[transition-state theory on ωB97M-V//r²SCAN+rVV10] amorphous Al2O3 with 7.2 OH per nm², reaction OH* + triazole → C2H2N3* + H2O (triazole = 1,2,4-triazole), 1.11 nm² cell, gas at 10 Pa (remark: not checked against measurements; one patch of a glass that a learned potential made; other bonds change too; the slab has a lower form): Ea,des of the gaseous product at 250 °C (Arrhenius) = 0.58 eV, log10 k_des (k_des in s⁻¹) for the gaseous product at 250 °C = 11.2
[r²SCAN] amorphous In-Zn mixed oxide with a molar In-to-Zn ratio of 2:1, O atom (bonded to 3 In at 2.14 to 2.18 Å), defect-free, quenched sample 2 (remark: such values missed their lab check; a learned potential made the glass): C_Q(¹⁷O) = 3.15 MHz, quadrupolar asymmetry parameter ηQ = 0.80
[RPBE//rev-vdW-DF2] the reaction Ni(iPr-amd)* + H* → Ni* + HiPr-amd* on Al/Ni-terminated NiAl(110), HiPr-amd: N,N'-diisopropylacetamidine, iPr-amd: N,N'-diisopropylacetamidinate (remark: this method puts whole depositions too far uphill): ΔE_rxn (species adsorbed separately) = 0.24 eV
[HSE] gallium(III) nitride, Ge–F defect pair (Ge_Ga–Fᵢ), in its lowest form at each charge (remark: the pair may not be bound; not checked against measurements): minimum principal component of the elastic dipole tensor, charge state +2, Fermi level at the valence band maximum (positive for expansion) = 10.4 eV, middle of the three eigenvalues of the elastic dipole P, charge state q = +2, Fermi level pinned at the VBM, P > 0 for expansion = 12.9 eV, largest principal elastic dipole component, q = +2, Fermi level referenced to and set at the VBM (positive sign for lattice dilation) = 20.5 eV
[GGA-PBEsol] t-phase Hf₀.₅Zr₀.₅O₂ (P42/nmc) with 12.5% Gd (cation-site basis) and 3.12% compensating O vacancies (O-site basis), clamped to the polar phase's (111) plane at -2% biaxial strain, in its own lowest orientation, one quasi-random Hf14Zr14Gd4O62 cell (remark: not checked against measurements; the tetragonal cell is distorted, and is tetragonal only on average; nearer to cubic than to tetragonal): tr(ε∞)/3 = 5.26
[HSE06 on r²SCAN geometries] InGaZnO₄ in the amorphous phase, Ga atom (bonded to 5 O; 3.86 Å from the defect) at an O vacancy (charge +2; the missing O was bonded to 1 In and 3 Zn; nearest metals Zn at 2.0 Å, In at 2.2 Å, Zn at 2.4 Å, Zn at 2.7 Å and Zn at 3.3 Å) (remark: such values missed their lab check; a learned potential made the glass; includes a lasting rearrangement of the glass): ⁷¹Ga quadrupolar coupling constant C_Q = 6.0 MHz
[PBEsol at r²SCAN's lattice] silicon, Bi–C defect pair (Bi_Si–Cᵢ), charge +1, Cs symmetry: ⟨d(C–Si)⟩ (defect C, 2 neighbors, 64-site cell, 1 k-point) = 1.761 Å
[r²SCAN-D4//ωB97X-D3(BJ)] gas-phase dissociative electron attachment e⁻ + Ti(NH2)2(NMe2)2 → Ti(NH2)(NMe2)2⁻ + NH2 (remark: not checked against measurements; a ground state's spin is unsure): thermochemical reaction threshold ΔE(0 K) = 3.80 eV
[RPBE on r²SCAN geometries] MoC (P-6m2), Ru migration by the interstitial mechanism (remark: not checked against measurements): in-plane migration barrier, (001) plane = 0.99 eV, upper bound on the barrier to 3D long-range migration, Em = 2.87 eV, formation energy of the highest transition state for Ru migration, referenced to bulk Ru = 9.75 eV
[GGA-PBEsol] orthorhombic Pca2_1 Hf₀.₅Zr₀.₅O₂ with La and Y on 3.12% and 3.12% of the cation sites and compensating V_O on 1.56% of the O sites, stress-free, one quasi-random Hf15Zr15LaYO63 cell, single domain, axis 1 the long one and 3 along the polarization as counted from fluorite (remark: not checked against measurements): elastic stiffness coefficient c11 (Voigt notation) = 358 GPa, elastic stiffness coefficient c22 (Voigt notation) = 358 GPa, elastic stiffness coefficient c33 (Voigt notation) = 357 GPa, elastic stiffness coefficient c23 (Voigt notation) = 119 GPa, elastic stiffness coefficient c13 (Voigt notation) = 113 GPa, elastic stiffness coefficient c12 (Voigt notation) = 142 GPa
[HSE06 + Boltzmann transport with a constant mean free path] sodium thallide (Cmcm, #63), r2SCAN structure, axes c < b < a (remark: the same calculation in r2SCAN missed its lab check; a component's sign depends on the scattering that is assumed; so anisotropic that a polycrystal's value can lie far from the mean): ordinary RH (B ∥ a, B → 0, 295 K) = 1.11 ×10⁻¹⁰ m³/C, weak-field ordinary Hall coefficient at 295 K with the magnetic field along the b axis = -5.73 ×10⁻¹⁰ m³/C, initial slope dρ_H/dB of the ordinary Hall resistivity at 295 K for B ∥ c (negative if electron-like) = 1.06 ×10⁻¹⁰ m³/C, direction-averaged initial slope dρ_H/dB of the ordinary Hall resistivity at 295 K (negative if electron-like) = -1.18 ×10⁻¹⁰ m³/C
[ωB97M-V//ωB97X-D3(BJ)] the gas-phase reaction SiCl(CH3)3 + Si(OH)(OSiH3)3 → Si(CH3)3(OSi(OSiH3)3) + HCl, second reactant: a molecular model of a lone silanol; surface modeled: silica (remark: not checked against measurements): enthalpy of activation at 298 K (singlet pathway, from separated reactants) = 95.9 kJ/mol